Simulation summary

We ran DFT-PBEsol on randomly placed Mo atoms on Ta sites in NTa2 (space group P-3m1) (12.1 per 100 lattice sites, or 18% of the Ta sites) (remark: a cell changed shape, which a film might not allow) and found that its typical nearest-neighbour Mo–Mo separation is 2.93 Å, its typical distance d(Mo–N) to the closest N atom is 2.15 Å, its typical distance d(Mo–Ta) to the closest Ta atom is 2.86 Å, its typical nearest-neighbour N–N separation is 2.96 Å, its typical distance d(N–Ta) to the closest Ta atom is 2.14 Å and its typical nearest-neighbour Ta–Ta separation is 2.89 Å.

When antisite disorder in Al5Mo (space group R-3c) (long-range order parameter 0.74, where 1 is ordered and 0 random) is calculated with DFT-PBEsol, the typical nearest-neighbour Mo–Mo separation is 3.73 Å, the typical distance d(Mo–Al) to the closest Al atom is 2.68 Å and the typical nearest-neighbour Al–Al separation is 2.70 Å.

When amorphous Mo35Al65 (melt-quenched) is calculated with DFT-PBEsol (remark: a learned potential made the glass), the typical distance from each Mo atom to its closest Mo neighbor is 2.60 Å, the typical interatomic distance from molybdenum to the closest aluminum is 2.59 Å and the typical distance from each Al atom to its closest Al neighbor is 2.61 Å.